DFT-HSE06 predicts that the S-for-C substitution in the near-interface region of SiO2 on polar-oriented 4H-SiC (4H-SiC(0001)/SiO2, Si face, interface 1, 1.2 Å inside the SiC, site coordination 4 Si) (remark: one site in one model) has a net spin polarization N↑ − N↓ in charge state 0 of 0.00 Bohr magnetons, a shortest bond distance from the S atom, to a neighbouring Si, charge state 0 of 2.155 angstrom and an intrinsic atomic orbital (IAO) partial charge of S in charge state 0 of -0.18 e.
DFT-HSE06 gives interstitial H near the interface of pseudomorphic Al0.25Ga0.75As on GaAs(001) (2.8 Å into the Al0.25Ga0.75As from interface 1, bonded to 1 As + 1 Ga at charge +1, bonded to 1 Al at charge -1) (remark: one site in one model) a net spin polarization N↑ − N↓ in charge state 0 of 1 Bohr magnetons, a shortest bond distance from the H atom, to a neighbouring Ga, charge state 0 of 1.671 angstrom, an intrinsic atomic orbital (IAO) partial charge of H in charge state 0 of -0.07 e and a maximum Hirshfeld spin moment on a single atom (As), charge state 0 of 0.33 Bohr magnetons.
DFT-HSE06 gives an O vacancy with 2 N in place of 2 O beside it near the interface of amorphous SiO2 on amorphous InGaZnO4 (3.3 Å into the amorphous InGaZnO4 from interface 1) (remark: one site in one model) a net spin polarization N↑ − N↓ in charge state +2 of 0.00 Bohr magnetons.
DFT-HSE06 gives an O vacancy with 2 of its neighboring O swapped for 2 N, near the a-HfO2/a-InGa3Zn2O8 interface (0.2 Å deep in a-HfO2, measured from interface 1) (remark: one site in one model) a net spin polarization N↑ − N↓ in charge state +6 of 0.00 Bohr magnetons.
DFT-HSE06 gives an oxygen vacancy with 2 nearby Hf replaced by 2 La, near the interface of monoclinic HfO2(001) with amorphous SiO2 (within monoclinic HfO2, 0.2 Å away from interface no. 1) (remark: one site in one model) a net spin polarization N↑ − N↓ in charge state -2 of 0.00 Bohr magnetons.
DFT-HSE06 predicts that H_i near the SiO2/Si0.75Ge0.25(110) interface, Si0.75Ge0.25 coherently strained to Si (1.3 Å from interface 1 in a-SiO2, bonded to 1 O for q = +1 and to 1 Si for q = -1) (remark: one site in one model) has a net spin polarization N↑ − N↓ in charge state +1 of 0.00 Bohr magnetons, a shortest bond distance from the H atom, to a neighbouring O, charge state +1 of 0.988 angstrom and an intrinsic atomic orbital (IAO) partial charge of H in charge state +1 of 0.42 e.
DFT-HSE06 predicts that Ga_Hf near the a-HfO2/a-In3GaZn2O8 interface (site in the amorphous In3GaZn2O8 film, 0.1 Å off interface 1, CN = 6 (O)) (remark: one site in one model) has a net spin polarization N↑ − N↓ in charge state -1 of 0.00 Bohr magnetons, a shortest bond distance from the Ga atom, to a neighbouring O, charge state -1 of 1.860 angstrom and an intrinsic atomic orbital (IAO) partial charge of Ga in charge state -1 of 1.02 e.
DFT-HSE06 predicts that gallium vacancy in the vicinity of the interface between a pseudomorphic Al0.25Ga0.75N layer and GaN(0001) (1.6 Å deep in GaN from interface 2, the N-polar (000-1) face of GaN in contact with Al0.25Ga0.75N, 4-fold N coordinated) (remark: one site in one model) has a net spin polarization N↑ − N↓ in charge state 0 of 3 Bohr magnetons, a d_min(N–N) across the vacancy, q = 0 of 3.48 angstrom and a maximum Hirshfeld spin moment on a single atom (N), charge state 0 of 0.63 Bohr magnetons.
DFT-HSE06 gives a Si vacancy near the interface of pseudomorphic Si0.5Ge0.5 on Si(001) (Δz = 7.5 Å into Si from interface 1, site with coordination 4 (all Si)) (remark: one site in one model) a net spin polarization N↑ − N↓ in charge state +2 of 0.00 Bohr magnetons and a d_min(Si–Si) across the vacancy, q = +2 of 3.86 angstrom.
DFT-HSE06 gives Ni on W's site beside an adatom of H in free-standing monolayer 2H-WS2 (remark: the spin is unsure; may be a broken-symmetry spin state; such sites, shapes and spins missed their lab check) a net spin magnetic moment (q = +1) of 0.0 Bohr magnetons.
HSE06+D3(BJ) gives a V_S–NH complex near the a-Al2O3/monolayer MoS2 interface (1.5 Å from interface 1 in monolayer MoS2) (remark: one site in one model; the passivant doesn't stay bonded at the defect) a net spin polarization N↑ − N↓ in charge state +1 of 1 Bohr magnetons and a maximum Hirshfeld spin moment on a single atom (N), charge state +1 of 0.33 Bohr magnetons.
DFT-r2SCAN predicts that Si-rich a-SiN:H (13% H) containing one added Rh atom (charge state +1, averaged over cells) (remark: the glass is a bond-switching model) has a M_tot (migration transition state) of 0.0 Bohr magnetons, a shortest interatomic distance to Rh at the migration transition state of 1.64 angstrom and a strain energy of the glass at the transition state of migration of 1.83 eV.
DFT-HSE06 predicts that arsenic on the silicon site near the SiO2/Si3N4 interface (d = 1.1 Å from interface 2 into a-SiO2, first shell 1 N / 3 O) (remark: one site in one model) has a net spin polarization N↑ − N↓ in charge state +1 of 0.00 Bohr magnetons, a shortest bond distance from the As atom, to a neighbouring O, charge state +1 of 1.686 angstrom and an intrinsic atomic orbital (IAO) partial charge of As in charge state +1 of 2.03 e.
DFT-HSE06 gives V_O+H near the interface of the HfO2/SiO2/Si(001) stack (model 2) (interface 1 (upper Si(001) against SiO2) + 2.6 Å into a-SiO2) (remark: one site in one model) a net spin polarization N↑ − N↓ in charge state -1 of 0.00 Bohr magnetons, a shortest bond distance from the H atom, to a neighbouring Si, charge state -1 of 1.467 angstrom and an intrinsic atomic orbital (IAO) partial charge of H in charge state -1 of -0.18 e.
DFT-HSE06 predicts that W on Ga's site with added H near the interface of amorphous Al2O3 on β-Ga2O3(-201) (β-Ga2O3, d = 2.3 Å from interface 1) (remark: one site in one model; the passivant doesn't stay bonded at the defect; its depth differs with its charge) has a net spin polarization N↑ − N↓ in charge state +2 of 2 Bohr magnetons and a maximum Hirshfeld spin moment on a single atom (W), charge state +2 of 1.55 Bohr magnetons.
DFT-HSE06 predicts that an O vacancy near the interface of orthorhombic Hf0.5Zr0.5O2(100) on amorphous Al2O3 (site in the amorphous Al2O3 film, 1.3 Å off interface 1, CN = 3 (Al)) (remark: one site in one model) has a net spin polarization N↑ − N↓ in charge state +1 of 1 Bohr magnetons, a d_min(Al–Al) across the vacancy, q = +1 of 3.39 angstrom and a maximum Hirshfeld spin moment on a single atom (Al), charge state +1 of 0.47 Bohr magnetons.
DFT-HSE06 predicts that a missing As atom with added H near the Al2O3-on-Ga-terminated-GaAs(001) interface (GaAs side, 1.7 Å from interface 1, i.e. the upper (001) face of GaAs with cation termination meeting Al2O3) (remark: one site in one model; the passivant doesn't stay bonded at the defect; its depth differs with its charge) has a net spin polarization N↑ − N↓ in charge state +4 of 0.00 Bohr magnetons, a shortest bond distance from the H atom, to a neighbouring O, charge state +4 of 0.969 angstrom and an intrinsic atomic orbital (IAO) partial charge of H in charge state +4 of 0.42 e.
DFT-HSE06 gives oxygen vacancy with incorporated nitrogen near the interface between amorphous HfO2 and the amorphous InGaZn4O7 beneath it (1.0 Å deep in a-HfO2, measured from interface 1) (remark: one site in one model) a net spin polarization N↑ − N↓ in charge state +5 of 0.00 Bohr magnetons, a shortest bond distance from the N atom, to a neighbouring O, charge state +5 of 1.202 angstrom and an intrinsic atomic orbital (IAO) partial charge of N in charge state +5 of 0.33 e.
DFT-HSE06 predicts that substitutional Se on the S sublattice next to an adjacent V_S in the same S sublayer of unsupported monolayer 2H-MoS2 (remark: such sites, shapes and spins missed their lab check) has a net spin magnetic moment (q = -1) of 1 Bohr magnetons, a Se–Mo bond length to the nearest neighbor (q = -1) of 2.50 angstrom and a Bader charge of the Se atom in charge state -1 of -0.50 e.
DFT-HSE06 predicts that an extra hydrogen atom in an interstitial position near the (001) Si/SiO2 boundary (atomistic model 2) (d = 1.3 Å into Si from interface 1, 2-fold Si coordination for q = +1, 1-fold for q = -1) (remark: one site in one model) has a net spin polarization N↑ − N↓ in charge state 0 of 1 Bohr magnetons, a shortest bond distance from the H atom, to a neighbouring Si, charge state 0 of 1.487 angstrom, an intrinsic atomic orbital (IAO) partial charge of H in charge state 0 of -0.11 e and a maximum Hirshfeld spin moment on a single atom (Si), charge state 0 of 0.47 Bohr magnetons.
DFT-HSE06 predicts that As on Ga's site near the interface of HfO2 on GaAs(110) (7.1 Å into the GaAs from interface 2, the lower (110) face of GaAs against HfO2, at a site bonded to 4 As) (remark: one site in one model) has a net spin polarization N↑ − N↓ in charge state -1 of 1 Bohr magnetons, a distance from the As atom to its nearest bonded neighbour, As, charge state -1 of 2.503 angstrom, an intrinsic atomic orbital (IAO) partial charge of As in charge state -1 of 0.03 e and a maximum Hirshfeld spin moment on a single atom (As), charge state -1 of 0.29 Bohr magnetons.
DFT-HSE06 gives F at an O vacancy near the interface of SiO2 with Si-strained Si0.5Ge0.5(001) (0.3 angstroms inside the Si0.5Ge0.5 from interface 1) (remark: one site in one model) a net spin polarization N↑ − N↓ in charge state -1 of 0.00 Bohr magnetons, a shortest bond distance from the F atom, to a neighbouring Si, charge state -1 of 1.626 angstrom and an intrinsic atomic orbital (IAO) partial charge of F in charge state -1 of -0.55 e.
DFT-r2SCAN predicts that an extra Zn atom in hydrogenated amorphous silicon, with 10% H (charge 0, mean over cells' lowest sites) (remark: a learned potential made the glass) has a spin moment of the whole cell (N↑ − N↓) of 0.0 Bohr magnetons.
DFT-HSE06 predicts that oxygen vacancy with incorporated sulfur near the interface between amorphous Al2O3 and the amorphous In3GaZn2O8 beneath it (0.4 Å deep in a-In3GaZn2O8, measured from interface 1) (remark: one site in one model; the passivant doesn't stay bonded at the defect; its depth differs with its charge) has a net spin polarization N↑ − N↓ in charge state +6 of 0.00 Bohr magnetons, a shortest bond distance from the S atom, to a neighbouring O, charge state +6 of 1.506 angstrom and an intrinsic atomic orbital (IAO) partial charge of S in charge state +6 of 1.68 e.
DFT-HSE06 gives an N vacancy near the interface of Al2SiO5 on GaN(0001) (6.2 Å into the GaN from interface 2, the N face, (000-1), of GaN against Al2SiO5, at a site bonded to 4 Ga) (remark: one site in one model) a net spin polarization N↑ − N↓ in charge state +2 of 1 Bohr magnetons, a d_min(Ga–Ga) across the vacancy, q = +2 of 3.49 angstrom and a maximum Hirshfeld spin moment on a single atom (Ga), charge state +2 of 0.16 Bohr magnetons.
DFT-HSE06 gives V_Ge near the interface of SiO2 on a strain-relaxed Si0.25Ge0.75(001) substrate (in the Si0.25Ge0.75, 6.1 Å away from interface 2, site bonded to 3 germanium and 1 silicon atoms) (remark: one site in one model) a net spin polarization N↑ − N↓ in charge state -2 of 2 Bohr magnetons, a shortest Si-Ge distance across the vacancy in charge state -2 of 3.25 angstrom and a maximum Hirshfeld spin moment on a single atom (Ge), charge state -2 of 0.32 Bohr magnetons.
DFT-HSE06 predicts that V_O with NH added near the HfO2/Si(001) interface (interface 1 (upper Si(001) against HfO2) + 0.3 Å into a-HfO2) (remark: one site in one model; the passivant doesn't stay bonded at the defect; its depth differs with its charge) has a net spin polarization N↑ − N↓ in charge state +2 of 0.00 Bohr magnetons.
DFT-HSE06 gives O vacancy near the amorphous La2O3/amorphous HfO2 interface (site in the amorphous HfO2 film, 5.2 Å off interface 2, CN = 3 (Hf)) (remark: one site in one model) a net spin polarization N↑ − N↓ in charge state -1 of 1 Bohr magnetons, a d_min(Hf–Hf) across the vacancy, q = -1 of 3.18 angstrom and a maximum Hirshfeld spin moment on a single atom (Hf), charge state -1 of 0.40 Bohr magnetons.
DFT-HSE06 gives an interstitial H atom near the interface of Al0.5Ga0.5N strained in-plane to GaN(0001) (GaN side of interface 1 ((0001) Ga face, adjoining Al0.5Ga0.5N), distance 2.7 Å, bonded neighbors 1 N for charge +1 and 3 Ga for charge -1) (remark: one site in one model) a net spin polarization N↑ − N↓ in charge state -1 of 0.00 Bohr magnetons, a shortest bond distance from the H atom, to a neighbouring Ga, charge state -1 of 1.833 angstrom and an intrinsic atomic orbital (IAO) partial charge of H in charge state -1 of -0.25 e.
rev-vdW-DF2 on r²SCAN+rVV10 geometries gives one O2 molecule on free-standing monolayer h-BN with a 13-atom hole (the three rings about one B) whose 9 rim atoms each carry one H (bound by physisorption) a magnetic moment from the integrated net spin density of 2 Bohr magnetons.
r²SCAN+rVV10 predicts that one Se atom on suspended monolayer hexagonal BN with a hexavacancy of one ring (at its landing spot on the sheet) has a magnetic moment from the integrated net spin density of 0.00 Bohr magnetons.
DFT-HSE06 predicts that V_In near the In0.5Ga0.5As/InP(001) interface, with the In0.5Ga0.5As pseudomorphic (InP side of interface 1, depth 6.7 Å, 4 P first neighbours) (remark: one site in one model; the defect moves or rebonds away from this site) has a net spin polarization N↑ − N↓ in charge state +2 of 1 Bohr magnetons, a d_min(P–P) across the vacancy, q = +2 of 2.26 angstrom and a maximum Hirshfeld spin moment on a single atom (In), charge state +2 of 0.26 Bohr magnetons.